formula	space group	case	method	remark	result
In₅Te₆	No. 12	biaxial ε∥ = -4.5%, (010) plane	DFT-r2SCAN	-	DOS within ~0.4 eV of EF 0.276 states/eV per atom; E(ε) − E(0) 29.71 meV per atom; mean biaxial stress (tension positive) -3.660 GPa
Ag₄Y₃SbO₄S₄	No. 107	in the unit cell of Ag₄Bi₃SbO₄S₄	DFT-PBEsol	-	electron band mass 0.47 m_e
TiMoCo₆	No. 225	-	DFT-PBEsol	-	DOS within ~0.2 eV of EF 0.996 states/eV per atom; GH 153.1 GPa; Young's modulus (Voigt–Reuss–Hill average) 386.0 GPa; elastic tensor component C11 411.8 GPa; elastic tensor component C12 196.8 GPa; elastic tensor component C44 194.1 GPa
RbKNaSb	P63mc	-	DFT-HSE06	-	polycrystalline shear wave velocity 1.794 km/s; Debye temperature (elastic) 173.3 K
Nb₆AlPb	No. 200	-	HSE03	-	computed bandgap energy 0.00 eV
K2CdCl2Br2	I4/mmm	-	SCAN	-	electron band mass 0.47 m_e
C₂₂H₁₈Cl₂N₂Pd	No. 2	pressurized to 6 GPa	MN15	-	computed minimum direct band gap 5.360 eV
LiY₂Cu₂	No. 127	-	vdW-DF2	doubtful: it includes the strain energy of another functional's geometry	ΔHf -0.23 eV atom⁻¹
BaSrGeS₄	No. 11	-	DFT-PBEsol	-	hole conductivity effective mass (directional harmonic mean) 0.568 m_e
HfTiTe4	C2/m	-	HSE06+D3(BJ)	-	computed bandgap energy 0.00 eV
SnTaPt₂Se₈	No. 10	-	rVV10	-	ΔHf -0.38 eV atom⁻¹
Ba₄SnBr₁₀	No. 87	-	PBE0	-	computed minimum direct band gap 5.193 eV
Cu₄MnNiGe₂S₈	No. 38	-	PBEsol+DMFT	-	largest lasting magnetic moment of any d shell in the paramagnetic regime 4.347 Bohr magnetons; highest instantaneous on-site magnetic moment of the d electrons 4.407 Bohr magnetons
TaNb₃B₄	No. 221	under uniaxial strain of +1.6% in the [110] direction, other dimensions fixed	DFT-r2SCAN	-	mean distance to the closest neighbouring atom 2.301 Å; shortest bond length from B to its first coordination sphere 2.301 Å; largest B–ligand distance in the first coordination shell 2.320 Å
TaNb2WTe8	Imm2	-	r²SCAN+rVV10	doubtful: it includes the strain energy of another functional's geometry	ΔHf -0.36 eV atom⁻¹
TiCo₄Cu	No. 216	-	DFT-PBEsol	-	lowest q = 0 optical phonon frequency ν_opt (minus sign if imaginary) 122.1 1/cm